Simulation summary

amorphous In-Ga-Zn oxide (In:Ga:Zn = 2:1:1), In atom (bonded to 5 O; to 6 O without the defect; 3.19 Å from the defect) at interstitial H (charge +1; as a hydroxyl; nearest metals Zn at 2.6 Å, In at 2.7 Å, In at 3.0 Å, In at 3.0 Å and In at 3.0 Å)
functional: HSE06 on r²SCAN geometries
remark: such values missed their lab check, which had only other elements; a learned potential made the glass; includes a lasting rearrangement of the glass
C_Q (e²qQ/h) of ¹¹⁵In: 273 MHz

amorphous GaZnO_x (Ga/Zn = 5/1), Ga atom (bonded to 4 O at 1.82 to 1.90 Å) (the higher in coupling of 2 such), defect-free, quenched sample 5
functional: HSE06 on r²SCAN geometries
remark: such values missed their lab check; a learned potential made the glass
⁷¹Ga quadrupolar coupling constant C_Q: 18.7 MHz

HfO2(-111) (monoclinic, hydroxylated, terminal OH 2.3/nm², bridging OH 2.3/nm²), band of the antisymmetric Hf-O stretch of O bonded to three Hf and Mo (mixed with the symmetric Mo-F stretch of F bonded to Hf and Mo; the 2nd highest in wavenumber of 3 such; one mode per cell) at the reacting site after the step O-MoF5* + H2O → O-MoF4(OH)* + HF (earlier: MoF6 binds at O-H and loses F as HF), 1.3 nm² cell
functional: r²SCAN+rVV10
remark: other bonds also changed, which the equation doesn't show; the product may have lower forms
average bond length for the stretching mode: 2.267 angstrom
Cartesian harmonic force constant k coupling the two atoms along their bond: 1.5 eV/Å²
participation of the named motion in the band: 41 %

amorphous InZnO_x (In/Zn = 1/3), O atom (of a hydroxyl; neighbours Zn at 2.06 Å (which has 4 O), In at 2.16 Å (5 O), In at 2.30 Å (6 O); H at 1.019 Å; 1.02 Å from the defect) at interstitial H (charge +1; as a hydroxyl; nearest metals Zn at 2.3 Å, Zn at 2.4 Å, In at 2.6 Å, In at 2.8 Å and In at 2.9 Å)
functional: LAK ΔSCF on r²SCAN geometries
remark: a learned potential made the glass; without the cell's charged background, about 0.2 eV higher per unit of positive charge
O 1s BE shift vs. mean O BE of the defect-free film: 1.68 eV

orthorhombic N5Ta3, point defect Rh_{Ta}, on the 8f site with 6 N neighbours at a mean 2.09 Å
functional: HSE06
remark: less sure for a partly filled d or f shell; a charge may not be stable
transition level ε(3+/4+) measured from the VBM: 0.56 eV
transition level ε(3+/4+) measured down from the CBM: 1.71 eV
transition level ε(2+/3+) measured from the VBM: 0.61 eV
transition level ε(2+/3+) measured down from the CBM: 1.66 eV

Zn adatom on Re(0001)
functional: transition-state theory on PBEsol with r²SCAN+rVV10's prefactor
remark: the same calculation in r2SCAN+rVV10 missed its lab check on barriers
site-to-site jump frequency per path along the easiest direction at 25 °C: 1.2e+10 s⁻¹
site-to-site jump frequency per path along the easiest direction at 100 °C: 3.3e+10 s⁻¹

amorphous In-Ga-Zn oxide (In:Ga:Zn = 2:3:1), O atom (bonded to 1 In and 3 Ga; 3.46 Å from the defect) at an O vacancy (charge +2; the missing O was bonded to 1 In, 2 Ga and 1 Zn; nearest metals Zn at 2.2 Å, Ga at 2.3 Å, Ga at 2.3 Å, In at 2.5 Å and Ga at 3.3 Å)
functional: r²SCAN
remark: not checked against measurements; a learned potential made the glass; includes a lasting rearrangement of the glass; without the cell's charged background, about 0.2 eV higher per unit of positive charge; with the core hole its sign may differ
initial-state oxygen 1s core-electron binding energy minus its mean value in the film without defects: 0.17 eV
initial-state O 1s core-level binding energy shift relative to the same atom in the defect-free structure: -0.13 eV

H-Si(110) surface with each top Si atom singly terminated, etch step H2O2(g) → H2O (near the surface, with no covalent bond to it) + O (on the site's own Si and its neighbour H), with the surface's Si-H (the named bond) parted (the first reaction of H2O2 near the Si-H end group's bond of (*Si)(*SiH)2SiH), 1.25 nm² cell
functional: transition-state theory on HSE06-D3(BJ)//r²SCAN+rVV10
remark: r2SCAN+rVV10 missed its lab check on barriers; another bond may react more easily
log10 of the rate of passage through the TS in s⁻¹ per free site from the gas-phase reactant at 1 Torr and 25 °C: -13.4
log10 of the rate of passage through the TS in s⁻¹ per free site from the gas-phase reactant at 1 Torr and 250 °C: -6.3
log10 of the rate of passage through the TS in s⁻¹ per free site from the gas-phase reactant at 1 Torr and 600 °C: -2.2
log₁₀ of the surface reaction rate constant k (s⁻¹) from the adsorbed state at 25 °C: -6.9
log₁₀ of the surface reaction rate constant k (s⁻¹) from the adsorbed state at 250 °C: 1.1